DFT results

r2SCAN + spin-orbit coupling gives orthorhombic Cu1 N1 Sr1 (Pnma) a r2SCAN gap with the coupling of 0.35 eV.